A (100) slab of scandium aluminum nitride Sc2AlN3 in C2/m, No. 12 (9.2 Å thin film) was studied in DFT (PBE), where its ionization potential equals 4.1 eV.